DFT results

Task: estimate the HSE06 hybrid DFT result for a (100)-oriented film of Rb₃NiO₂ (around 9 Å in thickness).
Answer: magnetic moment 0.17 μB/atom

Q: What does HSE06 hybrid DFT give for the (110) surface plane of LaRhP in I4₁md, #109 (thickness t = 5.8 Å) (remark: doubtful: it includes the strain energy of another functional's geometry)?
A: The surface formation energy is 1.16 J m-2.

Q: What does r2SCAN meta-GGA give for the neutral point defect Srᵢ in SrLa₄Te₅ in I4/mmm, #139 (30-atom supercell)?
A: The electronic DOS in a window of about ±0.4 eV centered on the Fermi energy is 0.623 states/eV per atom.

Task: estimate the r2SCAN meta-GGA result for V₈N in P4₂/mnm, #136.
Answer: volumetric mass density 6.284 g/cc, avg. NN distance r_NN 2.196 Å, unit cell dimension a 8.675 Å, c 2.960 Å and mean interatomic distance between nitrogen and its 6 nearest neighbouring atoms 1.991 Å

Q: What does DFT-LDA give for In6GaNAs6 in Cm?
A: The theoretical energy gap between occupied and unoccupied states is 0.000 eV.

Q: What does r2SCAN meta-GGA give for the neutral point defect Sr_In in SrInBi₂ in P4/mmm, #123 (32-atom cell, chemical potentials of the pure elements) (remark: doubtful)?
A: The ΔE_f is -1.38 eV.

Task: estimate the DFT (PBEsol) result for the point defect In_Mg in CaMg₂Au₂ in I4/mmm, #139 (1 in every 10 substituted).
Answer: electronic DOS in a window of about ±0.4 eV centered on the Fermi energy 0.444 states/eV per atom

Task: estimate the r2SCAN meta-GGA result for Na₂ScSbTe₄ in P2/m, #10.
Answer: theoretical width of the largest electronic gap close to E_F 1.226 eV and theoretical energy gap between occupied and unoccupied states 1.226 eV

Task: estimate the r2SCAN meta-GGA result for the point defect Y_Sr (site 1 of 2) in Sr₂Bi₂O₇ in Imma, #74 (1 in every 8 substituted).
Answer: ΔE_sub -2.54 eV

Task: estimate the HSE06 hybrid DFT result for the (100) surface of BaAu3Ge in I4mm (7.1 Å film).
Answer: theoretical band-gap energy 0.00 eV

Task: estimate the DFT (PBEsol) result for the (11-20) surface plane of SnGe₃Se₃Te in R3m, #160 (thickness t = 6.1 Å).
Answer: valence band maximum below the vacuum level 4.70 eV

Q: What does HSE06 hybrid DFT give for Hg2SiS4 in I-42m?
A: The unit cell dimension a is 5.933 Å, the c is 9.955 Å, the volumetric mass density is 5.284 g/cc, the avg. NN distance r_NN is 2.251 Å and the shortest interatomic contact is 2.127 Å.

Task: estimate the DFT-LDA result for Mn₁₀B₄GaGe in I422, #97.
Answer: magnetic moment 0.97 μB/atom

Q: What does DFT (PBEsol) give for Ir₂As₂TeSe in P2₁, #4?
A: The Poisson's ratio (Voigt–Reuss–Hill average) is 0.250, the speed of sound (longitudinal, polycrystalline) is 5.188 km s⁻¹, the shear sound speed (polycrystalline) is 2.996 km s⁻¹ and the Debye temperature (elastic) is 374.0 K.

Task: estimate the r2SCAN meta-GGA result for the (10-11) surface of SrOs2O6 in P-31m (3.4 Å film).
Answer: surface formation energy 0.72 J m-2

Task: estimate the r2SCAN meta-GGA result for the (001) surface plane of Ba₂Si in Pnma, #62 (thickness t = 19.9 Å).
Answer: avg. NN distance r_NN 3.316 Å, separation of the film's two opposite outermost atomic planes 18.57 Å and shortest interatomic contact 3.232 Å

Q: What does N12 give for the point defect C_N (site 2 of 2) in Hf₄ZnN₃ in P6₃/mmc, #194 (1 in every 18 substituted) (remark: doubtful: it includes the strain energy of another functional's geometry)?
A: The ΔE_sub is 1.11 eV.

Q: What does SCAN+rVV10 give for ScOBr in Pmmn, #59?
A: The theoretical band-gap energy is 3.81 eV.

Q: What does SevenNet-l3i5 (machine-learned potential) give for the (101) surface plane of NbRu₅Al₄ in P4/mmm, #123 (thickness t = 8.9 Å)?
A: The surface formation energy is 2.36 J m-2.

Q: What does DFT (PBEsol) give for the (100) surface plane of BaMg₂Si₂ in I4/mmm, #139 (thickness t = 6.9 Å)?
A: The electronic DOS in a window of about ±0.2 eV centered on the Fermi energy is 0.525 states/eV per atom.

Task: estimate the r2SCAN+SOC result for the neutral point defect Ca_Pd (next to 8 Ca and 6 Pd) in Ca₅Pd₄Au in P4/mmm, #123 (40-atom cell, chemical potentials of the pure elements) (remark: doubtful: it includes the strain energy of another functional's geometry).
Answer: ΔE_f 2.18 eV

Task: estimate the PET-OMat-S (machine-learned potential) result for CaIrNiP₂ in I-4m2, #119 (remark: without LO-TO splitting).
Answer: highest Γ-point phonon frequency 351 cm⁻¹

Task: estimate the SCAN+rVV10 result for a (11-20)-oriented film of KZnP (≈10-Å-thick layer, indices in the ordered crystal's lattice basis).
Answer: electron affinity (EA) 2.45 eV

Q: What does HSE06 hybrid DFT give for the (100) surface plane of BaMgAg in I4/mmm, #139 (thickness t = 7.1 Å)?
A: The electronic DOS in a window of about ±0.2 eV centered on the Fermi energy is 0.574 states/eV per atom.